r2SCAN+rVV10 gives CaMg2Mn2(CN2)5 (space group No. 12) a largest atomic moment of 4.17 μB, a magnetisation of 0.00 T and a lead of parallel spins over the best other order of -38 meV per magnetic atom. DFT-r2SCAN gives NiTe2 (space group Pa-3) a largest atomic moment of 0.84 μB, a magnetisation of 0.00 T, a size of the spin polarisation at Fermi level of 0.00 % and a lead of parallel spins over the best other order of -31 meV per magnetic atom. DFT-r2SCAN predicts that MnHf29N40 (space group No. 8) (remark: the magnetic order is undecided) has a largest atomic moment of 2.59 μB, a magnetisation of 0.04 T and a lead of parallel spins over the best other order of 0.0 meV per magnetic atom. DFT-r2SCAN predicts that trinickel tetraselenide (Ni3Se4) (space group No. 227) has a largest atomic moment of 0.47 μB, a magnetisation of 0.04 T and a size of the spin polarisation at Fermi level of 57 %. DFT-r2SCAN predicts that Sr2Mn2O4Se (space group Pnma) has a largest atomic moment of 3.10 μB, a magnetisation of 0.00 T and a lead of parallel spins over the best other order of -107 meV per magnetic atom. DFT-r2SCAN gives NaMg2Sc2Zr2N3 (space group No. 164) (remark: the magnetic order is undecided) a largest atomic moment of 0.09 μB, a magnetisation of 0.04 T and a size of the spin polarisation at Fermi level of 12 %. DFT-r2SCAN predicts that Pm5Si3 (space group No. 140) (remark: 4f moments left out; the magnetic order is undecided) has a largest atomic moment of 0.29 μB, a magnetisation of 0.02 T, a size of the spin polarisation at Fermi level of 0.00 % and a lead of parallel spins over the best other order of -6 meV per magnetic atom. DFT-r2SCAN gives CrFe2Pt4 (space group C2/m) a largest atomic moment of 3.49 μB, a magnetisation of 0.50 T, a size of the spin polarisation at Fermi level of 59 % and a lead of parallel spins over the best other order of -174 meV per magnetic atom. DFT-r2SCAN predicts that LaUS2 (space group No. 129) has a largest atomic moment of 2.43 μB, a magnetisation of 0.35 T, a size of the spin polarisation at Fermi level of 3 % and a lead of parallel spins over the best other order of 7.4 meV per magnetic atom. DFT-r2SCAN gives MoFe4Sb4 (space group No. 87) a largest atomic moment of 2.71 μB, a magnetisation of 0.00 T, a size of the spin polarisation at Fermi level of 0.00 % and a lead of parallel spins over the best other order of -126 meV per magnetic atom. DFT-r2SCAN predicts that half-Heusler NbCoSb (space group No. 216) has a largest atomic moment of 0.62 μB, a magnetisation of 0.22 T, a size of the spin polarisation at Fermi level of 92 % and a lead of parallel spins over the best other order of 21 meV per magnetic atom. DFT-r2SCAN predicts that TiTa6V12WS38 (space group No. 1) (remark: the magnetic order is undecided) has a largest atomic moment of 1.78 μB, a magnetisation of 0.00 T, a size of the spin polarisation at Fermi level of 0.00 % and a lead of parallel spins over the best other order of -20 meV per magnetic atom. r2SCAN+U gives MgVSiO4 (space group No. 91) a largest atomic moment of 2.15 μB, a magnetisation of 0.00 T and a lead of parallel spins over the best other order of -221 meV per magnetic atom. DFT-PBEsol predicts that MoCrAl3Si (space group No. 7) has a largest atomic moment of 0.95 μB, a magnetisation of 0.00 T, a size of the spin polarisation at Fermi level of 0.00 % and a lead of parallel spins over the best other order of -6 meV per magnetic atom. r2SCAN+rVV10 predicts that CdCoS2 (space group No. 166) (remark: the magnetic order is undecided) has a largest atomic moment of 2.44 μB and a magnetisation of 0.00 T. r2SCAN+U predicts that MnSi2O5 (space group C2/c) has a largest atomic moment of 4.19 μB, a magnetisation of 0.00 T and a lead of parallel spins over the best other order of -3 meV per magnetic atom. r2SCAN+U+rVV10 gives CuV2F12 (space group No. 2) (remark: the magnetic order is undecided) a largest atomic moment of 0.79 μB, a magnetisation of 0.00 T and a lead of parallel spins over the best other order of 0.0 meV per magnetic atom. r2SCAN+rVV10 gives nickel pyrovanadate (Ni2V2O7) (space group No. 147) (remark: the magnetic order is undecided) a largest atomic moment of 1.57 μB, a magnetisation of 0.00 T and a lead of parallel spins over the best other order of -8 meV per magnetic atom. DFT-r2SCAN predicts that LuCoSi (space group No. 62) has a largest atomic moment of 0.84 μB, a magnetisation of 0.00 T, a size of the spin polarisation at Fermi level of 0.00 % and a lead of parallel spins over the best other order of -19 meV per magnetic atom. DFT-r2SCAN predicts that MnFeCo (space group P21/m) has a largest atomic moment of 3.47 μB, a magnetisation of 2.57 T, a size of the spin polarisation at Fermi level of 36 % and a lead of parallel spins over the best other order of 14 meV per magnetic atom. DFT-r2SCAN predicts that Gd8Si4O19 (space group No. 1) (remark: the magnetic order is undecided) has a largest atomic moment of 6.88 μB, a magnetisation of 0.20 T and a lead of parallel spins over the best other order of -2 meV per magnetic atom. DFT-r2SCAN gives Ca7N10 (space group No. 12) a largest atomic moment of 0.29 μB and a magnetisation of 0.00 T. DFT-r2SCAN predicts that Fe2Au (space group No. 139) (remark: the magnetic order is undecided) has a largest atomic moment of 3.14 μB, a magnetisation of 0.00 T, a size of the spin polarisation at Fermi level of 0.00 % and a lead of parallel spins over the best other order of -2 meV per magnetic atom. DFT-r2SCAN predicts that MnNi8Zn3N3 (space group No. 123) has a largest atomic moment of 2.87 μB, a magnetisation of 0.00 T, a size of the spin polarisation at Fermi level of 0.00 % and a lead of parallel spins over the best other order of -40 meV per magnetic atom.